1. Pd2CuF6 (space group P21/c), (10-3)-oriented surface: r²SCAN+rVV10 VBM depth below vacuum 6.62 eV